At the rSCAN level, BaPb3O4 (No. 6) (remark: doubtful: it includes the strain energy of another functional's geometry) shows an energy of mixing from PbO and BaO in the Pbcm structure of -35.29 meV/atom.

At the vdW-DF-C09 level, BaPbO2 (No. 26) (remark: doubtful: it includes the strain energy of another functional's geometry) shows an energy of mixing from PbO and BaO in the Pbcm structure of -52.22 meV/atom.